Computed values

compound  symmetry  functional  result
Nb-Ru-Ir compound Nb2Ru5Ir  Amm2  PET-MAD-S 1.6 (machine-learned potential)  wavenumber of the lowest-lying optical phonon at the Brillouin zone centre (negative if imaginary) 81.82 cm⁻¹
ordered BCl0.5Br2.5  Pm  vdW-DF  mean atomic volume 33.6 Å³ per atom